InAs (F-43m) with S on 3.12% of the As sites (5.6×10²⁰ cm⁻³), periodic array of neutral dopants, at the undoped r2SCAN+rVV10 lattice, no spin-orbit coupling by LAK on r2SCAN geometries (remark: not checked against measurements) → band velocity at E$_F$ normalised to the undoped value after correction for band folding by the dopant array 0.97, Bloch character of the unfolded band at the Fermi energy 89 %, projection of the band onto S atoms at the Fermi surface 1.9 %, contribution of the replaced host atom to the band at the Fermi surface before doping 1.2 %
As-doped Si$_3$Ge (P-4m2, 1.56% of Ge sites substituted, 1.9×10²⁰ cm⁻³), atomically ordered alloy, neutral dopants on a regular lattice, r2SCAN cell of the dopant-free crystal, SOC off by LAK on r2SCAN geometries (remark: not checked against measurements) → band velocity at E$_F$ normalised to the undoped value after correction for band folding by the dopant array 0.98, Bloch character of the unfolded band at the Fermi energy 91 %, projection of the band onto As atoms at the Fermi surface 3.0 %, contribution of the replaced host atom to the band at the Fermi surface before doping 0.6 %
4H-SiC (P63mc) at a substitutional Sb doping level of 7.6×10²⁰/cm³ (1.56% of Si lattice sites), periodic supercell, dopant charge state q = 0, h site next to 4 C, undoped r2SCAN cell parameters, site point group 3m, SOC not included by LAK on r2SCAN geometries (remark: not checked against measurements; another form is close in energy, and other methods may prefer it) → band velocity at E$_F$ normalised to the undoped value after correction for band folding by the dopant array 0.99, Bloch character of the unfolded band at the Fermi energy 98 %, projection of the band onto Sb atoms at the Fermi surface 7.9 %, contribution of the replaced host atom to the band at the Fermi surface before doping 1.2 %
Si (Fd-3m) doped with 0.781 at.% substitutional Bi (3.9×10²⁰ cm⁻³), neutral dopants in a periodic supercell, undoped r2SCAN lattice parameters, without SOC by TASK on r2SCAN geometries (remark: not checked against measurements) → band velocity at E$_F$ normalised to the undoped value after correction for band folding by the dopant array 0.99, Bloch character of the unfolded band at the Fermi energy 78 %, projection of the band onto Bi atoms at the Fermi surface 5.8 %, contribution of the replaced host atom to the band at the Fermi surface before doping 0.8 %
ZnO (P63mc) with In on 2.08% of the Zn sites (8.8×10²⁰ cm⁻³), periodic array of neutral dopants, at the undoped r2SCAN lattice, no spin-orbit coupling by LAK on r2SCAN geometries (remark: not checked against measurements) → band velocity at E$_F$ normalised to the undoped value after correction for band folding by the dopant array 0.98, Bloch character of the unfolded band at the Fermi energy 93 %, projection of the band onto In atoms at the Fermi surface 7.0 %, contribution of the replaced host atom to the band at the Fermi surface before doping 0.9 %
B-doped Si$_3$Ge (P-4m2, 6.25% of Ge sites substituted, 7.5×10²⁰ cm⁻³), atomically ordered alloy, neutral dopants on a regular lattice, r2SCAN cell of the dopant-free crystal, SOC off by r2SCAN meta-GGA (remark: not checked against measurements) → band velocity at E$_F$ normalised to the undoped value after correction for band folding by the dopant array 0.99, Bloch character of the unfolded band at the Fermi energy 98 %, projection of the band onto B atoms at the Fermi surface 1.9 %, contribution of the replaced host atom to the band at the Fermi surface before doping 2.1 %
ZnO (space group P63mc) doped with 2.6×10²¹ cm⁻³ H (6.25% of the O sublattice), ordered neutral dopants, r2SCAN lattice parameters of the pristine host, site symmetry 3m, spin-orbit coupling neglected by r2SCAN meta-GGA (remark: not checked against measurements; another form is close in energy, and other methods may prefer it; the mass is rough, as the band is strongly mixed) → band velocity at E$_F$ normalised to the undoped value after correction for band folding by the dopant array 0.51
SiGe (F-43m) with Sb on 1.56% of the Si sites (3.7×10²⁰ cm⁻³), ordered alloy, periodic array of neutral dopants, at the undoped r2SCAN lattice, no spin-orbit coupling by LAK on r2SCAN geometries (remark: not checked against measurements) → band velocity at E$_F$ normalised to the undoped value after correction for band folding by the dopant array 0.99, Bloch character of the unfolded band at the Fermi energy 96 %, projection of the band onto Sb atoms at the Fermi surface 3.8 %, contribution of the replaced host atom to the band at the Fermi surface before doping 0.7 %
ZnO (space group P63mc) doped with 1.2×10²¹ cm⁻³ I (2.78% of the O sublattice), neutral dopants in a periodic supercell, undoped r2SCAN lattice parameters, without SOC by LAK on r2SCAN geometries (remark: not checked against measurements) → band velocity at E$_F$ normalised to the undoped value after correction for band folding by the dopant array 1.01, Bloch character of the unfolded band at the Fermi energy 93 %, projection of the band onto I atoms at the Fermi surface 1.6 %, contribution of the replaced host atom to the band at the Fermi surface before doping 1.5 %
Be-substituted InGaZnO$_4$ (R3m, 25% of the Zn sublattice, 3.1×10²¹ cm⁻³), layered Ga/Zn ordering, periodically repeated neutral impurities, r2SCAN lattice of the pure host crystal, spin-orbit coupling not included by LAK on r2SCAN geometries (remark: not checked against measurements) → conduction band velocity normalized to the undoped band's at the level one electron per dopant would reach (corrected for the dopant array's band folding) 0.97, spectral weight retained by the unfolded CB at the energy that one electron per dopant would fill it to 95 %, Be character of the conduction band at the Fermi level corresponding to one electron per dopant 0.7 %, projection of the pristine host conduction band onto the atom the dopant replaces, at the Fermi energy assuming one electron per dopant 2.0 %
2H-MoTe$_2$ (P63/mmc) with a substitutional Ta_Mo density of 4.1×10²⁰ cm⁻³ (3.12% of the Mo sublattice), layered bulk, neutral dopants in a periodic supercell, undoped r2SCAN+rVV10 lattice parameters, without SOC by LAK on r2SCAN+rVV10 geometries (remark: not checked against measurements) → band velocity at E$_F$ normalised to the undoped value after correction for band folding by the dopant array 1.01, Bloch character of the unfolded band at the Fermi energy 72 %, projection of the band onto Ta atoms at the Fermi surface 4.7 %, contribution of the replaced host atom to the band at the Fermi surface before doping 2.4 %